Computed values

Q: What does PBEsol + defect scattering theory give for titanium disilicide (Fddd) (a < b < c) (remark: not checked against measurements)?
A: The residual resistivity per at.% of excess Ti (dilute limit, with Ti on Si's site as the compensating defect) is 27.8 μΩ cm.

Q: What does r2SCAN+rVV10 give for Fe on Hf's site in free-standing monolayer 1T-HfS2 (remark: a lower bound, as the guest's own compounds aren't counted; not checked against measurements)?
A: The formation energy when neutral (Hf-rich, with Fe from bcc Fe) is 5.29 eV and the formation energy when neutral (S-rich, with Fe from bcc Fe) is 0.08 eV.

Task: estimate the transition-state theory on rev-vdW-DF2//r2SCAN+rVV10 result for the reaction [C4H9S]* + Hf(NEtMe)4 → NEtMe* + [C4H9S]Hf(NEtMe)3 (Hf(NEtMe)4 = tetrakis(ethylmethylamido)hafnium) at a full inhibitor layer of butanethiol (bound by BuSH → C4H9S* + ½ H2; 5.7 per nm²) on clean Ru(0001) (1.57 nm² supercell, gas pressure 10 Pa) (remark: not checked against measurements; a surface atom is drawn up, over an unknown barrier; an inhibitor lifts off the surface, over an unknown barrier; from a constrained structure, not a true saddle; with estimated vibrations).
Answer: log10 of the rate constant of the reaction from the adsorbed state in s⁻¹ (250 °C) -66.6

Q: What does GGA-PBEsol give for Nb4AlC3 (P63/mmc) (geometry optimized at the r²SCAN level)?
A: The mean Fermi velocity is 4.21 ×10⁵ m/s.